At the scalar-relativistic CCSD(T) level, the As + Pt system (two neutral atoms in free space) (lowest electronic state found, head-on collision, vs. center-of-mass energy) (remark: not checked against measurements; lacks spin-orbit coupling, which matters here) shows a closest-approach distance at 1 eV of 1.747 Å, a closest-approach distance at 3 eV of 1.690 Å, a closest-approach distance at 10 eV of 1.564 Å, a closest-approach distance at 30 eV of 1.387 Å and a closest-approach distance at 100 eV of 1.151 Å. At the scalar-relativistic MP2 level, the P + Br system (two neutral atoms in free space) (lowest electronic state found, head-on collision, vs. center-of-mass energy) (remark: not checked against measurements) shows a closest-approach distance at 1000 eV of 0.512 Å. According to scalar-relativistic MP2, the Si + Ir system (two neutral atoms in free space) (lowest electronic state found, head-on collision, vs. center-of-mass energy) (remark: not checked against measurements) has a closest-approach distance at 1000 eV of 0.571 Å. According to scalar-relativistic CCSD(T), the He + Ir system (two neutral atoms in free space) (lowest electronic state found, head-on collision, vs. center-of-mass energy) (remark: not checked against measurements) has a closest-approach distance at 300 eV of 0.4741 Å, a closest-approach distance at 1000 eV of 0.3013 Å and a closest-approach distance at 3000 eV of 0.1847 Å. According to scalar-relativistic PBE0, the Pt + Au system (two neutral atoms in free space) (lowest electronic state found, head-on collision, vs. center-of-mass energy) (remark: not checked against measurements) has a closest-approach distance at 300 eV of 1.029 Å, a closest-approach distance at 1000 eV of 0.787 Å and a closest-approach distance at 3000 eV of 0.594 Å. According to scalar-relativistic CCSD(T), an isolated pair of neutral Na and Rh atoms (lowest electronic state found, head-on collision, by centre-of-mass energy) (remark: not checked against measurements) has a closest-approach distance at 1000 eV of 0.4947 Å and a closest-approach distance at 3000 eV of 0.3266 Å. At the scalar-relativistic CCSD(T) level, the Rh + Ta system (two neutral atoms in free space) (lowest electronic state found, head-on collision, vs. center-of-mass energy) (remark: not checked against measurements; lacks spin-orbit coupling, which matters here; less sure, as one determinant describes the pair poorly) shows a closest-approach distance at 100 eV of 1.152 Å. According to scalar-relativistic Hartree-Fock, the Cd + Re system (two neutral atoms in free space) (lowest electronic state found, head-on collision, vs. center-of-mass energy) (remark: not checked against measurements) has a closest-approach distance at 300 eV of 0.978 Å, a closest-approach distance at 1000 eV of 0.738 Å and a closest-approach distance at 3000 eV of 0.543 Å. At the scalar-relativistic PBE0 level, the Ga + Nb system (two neutral atoms in free space) (lowest electronic state found, head-on collision, vs. center-of-mass energy) (remark: not checked against measurements) shows a closest-approach distance at 1 eV of 1.956 Å, a closest-approach distance at 3 eV of 1.834 Å, a closest-approach distance at 10 eV of 1.609 Å, a closest-approach distance at 30 eV of 1.360 Å, a closest-approach distance at 100 eV of 1.079 Å and a closest-approach distance at 300 eV of 0.833 Å. At the scalar-relativistic MP2 level, an isolated pair of neutral Se and Sr atoms (lowest electronic state found, head-on collision, by centre-of-mass energy) (remark: not checked against measurements) shows a closest-approach distance at 1 eV of 1.990 Å, a closest-approach distance at 3 eV of 1.902 Å, a closest-approach distance at 10 eV of 1.711 Å, a closest-approach distance at 100 eV of 1.134 Å, a closest-approach distance at 300 eV of 0.861 Å and a closest-approach distance at 1000 eV of 0.621 Å. According to scalar-relativistic r2SCAN, the P + Pd system (two neutral atoms in free space) (lowest electronic state found, head-on collision, vs. center-of-mass energy) (remark: not checked against measurements) has a closest-approach distance at 1 eV of 1.653 Å, a closest-approach distance at 3 eV of 1.580 Å, a closest-approach distance at 10 eV of 1.428 Å, a closest-approach distance at 30 eV of 1.233 Å, a closest-approach distance at 100 eV of 0.998 Å and a closest-approach distance at 300 eV of 0.782 Å. According to scalar-relativistic ωB97M-V, the Cu + Ru system (two neutral atoms in free space) (lowest electronic state found, head-on collision, vs. center-of-mass energy) (remark: not checked against measurements) has a closest-approach distance at 1 eV of 1.820 Å, a closest-approach distance at 3 eV of 1.714 Å, a closest-approach distance at 10 eV of 1.521 Å, a closest-approach distance at 30 eV of 1.293 Å, a closest-approach distance at 100 eV of 1.041 Å and a closest-approach distance at 300 eV of 0.817 Å.